First-principles data

When the reaction Mg-O-H* + Hf(NMe2)4 → Mg-O-Hf(NMe2)3* + HNMe2 (next cycle's ligand exchange; following O-H* + MgCp2 → O-Mg(C5H5)* + CpH and then O-Mg(C5H5)* + H2O → O-Mg(OH)* + CpH; the grafted Mg is bonded to two O and one OH of the surface) on low-cristobalite SiO₂(101) with 4.9 single silanol groups per square nanometre (1.63 nm² surface cell) is calculated with ωB97M-V//r2SCAN+rVV10 (remark: r2SCAN+rVV10 missed its lab check on barriers; a barrierless path may exist; a lower path may exist; the reference surface relaxed to a lower form), the apparent activation energy (TS relative to the separated reactants) is -1.12 eV, the ΔE‡_rev (adsorbed products) is 1.20 eV and the max(E_j − E_i) over all states i and later states j of the reaction path, including the desorbed state is 1.28 eV.

We ran ωB97M-V//ωB97X-D3(BJ) on the gas-phase dissociative electron attachment e⁻ + Ti(NH2)(NMe2) → Ti(NH2) + NMe2⁻ (remark: not checked against measurements; a structure keeps a stray imaginary mode) and found that its minimum energy thermochemically required for the reaction at 0 K is 3.00 eV.

We ran r2SCAN+rVV10//rev-vdW-DF2 on cyclo[CH2CH2CH2CHCH] adsorbed on N-terminated ε-TaN(10-11) (remark: the same calculation in rev-vdW-DF2 missed its lab check) and found that its adsorption energy (negative values indicate binding) is -2.34 eV and its ΔE_form (ref. CH₄(g) and H₂(g)) is 3.08 eV.

When a surface O atom (bonded to 3 Mo, and to Si of the adsorbate; 0.3 Å above the adsorbate-free surface's top heavy atom) beside reacted SiHCl3 (split into Cl2HSi (on O) and Cl (on Mo)) on p(2×1)-O/Mo(110) (0.5 ML, threefold hollow) (0.89 nm⁻² coverage) is calculated with RPBE ΔSCF on r2SCAN+rVV10 geometries (remark: its lab check passed, but had no case like this; other products may be lower), the binding energy of the O 1s photoemission line (zero at the Fermi level, calibrated using one measured line) is 531.85 eV.